First-principles data

compound & space group & system & theory & remark & specific surface energy [J m⁻²] \\
\hline
Ta2NbGa2 & P4/mbm & (100) surface, 10.3 Å film & LDA & doubtful: it includes the strain energy of another functional's geometry & 3.0 \\
(010) MgSnZn2O4 surface & Cm, no. 8 & 5.0 Å film & LDA & doubtful: it includes the strain energy of another functional's geometry & 0.7 \\
(010) SrTeF6 surface & C2/m, no. 12 & 9.5 Å film & mBEEF & doubtful: it includes the strain energy of another functional's geometry & 0.5 \\
(100) LaTiAlGe2 surface & I-4m2, no. 119 & 6.1 Å film & r2SCAN & - & 1.5 \\
(100) LaCu2GaSn surface & P4/nmm, no. 129 & 10.9 Å film & r2SCAN & doubtful: the cells may differ in a second way, such as a distortion that only some of them made, so their differences needn't come from the stated change & 1.2 \\
(001) FeSi-type PdGa surface & - & 14.6 Å film & N12 & doubtful: it includes the strain energy of another functional's geometry & 1.3 \\
(100) Pt7Ni4 surface & P-1, no. 2 & 4.5 Å film & BEEF-vdW & doubtful: it includes the strain energy of another functional's geometry & 2.0 \\
(11-20) YScCu2O4 surface & P-3m1, no. 164 & 6.7 Å film & PBEsol & - & 0.9 \\